Computed values

Within harmonic transition-state theory on rev-vdW-DF2, the reaction SiI4* → SiI3* + I* on Si/Ti-terminated Ti5Si3(0001) (remark: this method missed its lab check on barriers; the program warned about an electronic state; an earlier saddle may be higher; it probably has a faster way to split; no saddle, and the path may rise further) is found to have a log10 k_f(200 °C) in s⁻¹ of 12.2, a log10 k_f(300 °C) in s⁻¹ of 12.2, a log10 k_f(400 °C) in s⁻¹ of 12.2, a log10 of the backward rate constant in site⁻¹ s⁻¹ at 300 °C and unit coverages of -18.1 and a reactive sticking coefficient at 300 °C (log10) of 0.0.
the reaction Ru(CH2C(CH)CH2)(CO)3* → Ru(CO)3* + CH2C(CH)CH2* on Ru(0001) precovered with 12.6 O per nm² (supercell area of 1.59 nm²) was studied in harmonic transition-state theory on RPBE//rev-vdW-DF2 (remark: the barrier may be too high, as the path starts above the reactants' lowest state), where its log10 k_f(200 °C) in s⁻¹ equals 2.4, its log10 k_f(300 °C) in s⁻¹ equals 4.2, its log10 k_f(400 °C) in s⁻¹ equals 5.4 and its log10 of the backward rate constant in site⁻¹ s⁻¹ at 300 °C and unit coverages equals -3.2.
CH3CNCH3* → CH3NCCH2* + H* on Al/Cu-terminated η2-CuAl(001) (axes b < c < a) was studied in harmonic transition-state theory on rev-vdW-DF2 (remark: this method missed its lab check on barriers), where its log10 k_f(200 °C) in s⁻¹ equals 2.0, its log10 k_f(300 °C) in s⁻¹ equals 3.8, its log10 k_f(400 °C) in s⁻¹ equals 5.1 and its log10 of the backward rate constant in site⁻¹ s⁻¹ at 300 °C and unit coverages equals 4.7.
Within harmonic transition-state theory on optB88-vdW//rev-vdW-DF2, N2H4(ad) → NH2NH(ad) + H(ad) on EtCp/Mo(110) (EtCp precoverage 2.3 × 10¹⁴ cm⁻²) (supercell area of 1.75 nm²) (remark: the same calculation in rev-vdW-DF2 missed its lab check on clean surfaces' barriers) is found to have a log10 k_f(200 °C) in s⁻¹ of 8.9, a log10 k_f(300 °C) in s⁻¹ of 9.6, a log10 k_f(400 °C) in s⁻¹ of 10.1 and a log10 of the backward rate constant in site⁻¹ s⁻¹ at 300 °C and unit coverages of -2.3.
Within harmonic transition-state theory on r2SCAN+rVV10//rev-vdW-DF2, Ir(CH2CH)_ads → Ir_ads + CH2CH_ads on iridium (100) (remark: the same calculation in rev-vdW-DF2 missed its lab check on barriers) is found to have a log10 k_f(200 °C) in s⁻¹ of 8.7, a log10 k_f(300 °C) in s⁻¹ of 9.4, a log10 k_f(400 °C) in s⁻¹ of 9.9 and a log10 of the backward rate constant in site⁻¹ s⁻¹ at 300 °C and unit coverages of 6.7.
Within harmonic transition-state theory on RPBE//rev-vdW-DF2, CH3CH2CH2N(CH3)CH3* → CH3CHCH2N(CH3)CH3* + H*, Al/Cu-terminated θ-CuAl2(101) is found to have a log10 k_f(200 °C) in s⁻¹ of -5.2, a log10 k_f(300 °C) in s⁻¹ of -2.2, a log10 k_f(400 °C) in s⁻¹ of 0.0, a log10 of the backward rate constant in site⁻¹ s⁻¹ at 300 °C and unit coverages of 3.4 and a reactive sticking coefficient at 300 °C (log10) of -19.6.
Within harmonic transition-state theory on r2SCAN+rVV10//rev-vdW-DF2, the transformation of surface-bound Hf(NH2)F2 into surface-bound Hf(HF)(NH)F on the hafnium/nitrogen-terminated (100) face of HfN (remark: the same calculation in rev-vdW-DF2 missed its lab check on barriers; no saddle, and the path may rise further) is found to have a log10 k_f(200 °C) in s⁻¹ of -16.0, a log10 k_f(300 °C) in s⁻¹ of -10.7, a log10 k_f(400 °C) in s⁻¹ of -7.0 and a log10 k_b(300 °C) in s⁻¹, backward reaction of 7.6.
Within harmonic transition-state theory on optB88-vdW//rev-vdW-DF2, the reaction Ni(CH3N(CH3)CH2CHN(CH3)CH3)* → Ni* + CH3N(CH3)CH2CHN(CH3)CH3* on Ni/Si-terminated NiSi(010) (axes b < a < c) (remark: the same calculation in rev-vdW-DF2 missed its lab check on barriers) is found to have a log10 k_f(200 °C) in s⁻¹ of 5.7, a log10 k_f(300 °C) in s⁻¹ of 7.3, a log10 k_f(400 °C) in s⁻¹ of 8.3 and a log10 of the backward rate constant in site⁻¹ s⁻¹ at 300 °C and unit coverages of 8.1.